monoclinic PbBeMgGeAs₄ [C2]
functional: GW (G₀W₀@r2SCAN)
remark: doubtful
calculated band gap: 0.50 eV

tetragonal Rh₂YB₂C [I4/mmm], at 20 GPa
functional: TM
volume: 11.2 Å³ per atom

trigonal CaCsSbCl₆ [P312], -0.5% biaxial strain in the (0001) plane
functional: DFT-PBEsol
median energy of the optical transitions: 7.133 eV
energy relative to the unstrained cell: 0.215 meV/atom
mean in-plane stress, positive in tension: -0.129 GPa

Mg3Y3RhAgZn [P-6]
functional: DFT (r2SCAN)
volume: 22.3 Å³ per atom